DFT results

DFT (r2SCAN) predicts that Ti at the Σ7 (321)[-111] symmetric tilt grain boundary in fcc Ir (substituting for Ir 2.5 Å from the boundary plane, one solute atom per 0.83 nm²) (remark: this method missed its lab check) has an E$_{seg}$ relative to a substitutional site in bulk Ir (negative if bound) of 0.27 eV.